We ran r2SCAN+U on the lead yttrium plutonium oxide PbYPuO6 in P-31c, No. 163 and found that its magnitude of the O quadrupole coupling constant is 3.17 MHz and its frequency of the uppermost O NQR line is 0.937 MHz.
When SrZn2Al2 intermetallic in I4/mmm, No. 139 is calculated with r2SCAN, the C11 is 113 GPa, the C12 is 14.4 GPa, the C13 is 40.5 GPa, the C33 is 97.9 GPa, the C44 is 25.7 GPa and the C66 is 29.3 GPa.
We ran r2SCAN on Y3Ag4Zn4 intermetallic in Immm, No. 71 and found that its imaginary part of the dielectric constant due to interband transitions at 3 eV is 3.9 and its imaginary part of the dielectric constant due to interband transitions at 5 eV is 6.1.
When LiH3F4 in R-3c is calculated with r2SCAN, the magnitude of the H quadrupole coupling constant is 0.134 MHz and the frequency of the uppermost H NQR line is 0.103 MHz.
We ran r2SCAN+U on ludwigite-type Ni2AlO2(BO3) and found that its EFG tensor eigenvalue V_zz for Al is 2.03 ×10²¹ V/m², its EFG asymmetry parameter η at the Al site is 0.83, its magnitude of the Al quadrupole coupling constant is 7.20 MHz, its frequency of the uppermost Al NQR line is 1.96 MHz, its EFG tensor eigenvalue V_zz for B is 2.66 ×10²¹ V/m² and its EFG asymmetry parameter η at the B site is 0.05.
When the potassium lanthanum neodymium telluride K3La2NdTe6 in C2/m, No. 12 is calculated with r2SCAN+rVV10, the hole mass along the b-axis is 0.54 mₑ, the hole effective mass along a is 0.54 mₑ and the hole effective mass perpendicular to the ab plane is 2.3 mₑ.
When Pd2Au intermetallic in I4/mmm, No. 139 is calculated with r2SCAN, the Re ε_r at 633 nm wavelength is -11 and the imaginary part of the relative permittivity at 633 nm is 18.
We ran r2SCAN on the potassium protactinium fluoride K3PaF7 in Cm, No. 8 and found that its avg. Bader charge (K) is 0.90 e, its avg. Bader charge (Pa) is 2.90 e and its avg. Bader charge (F) is -0.80 e.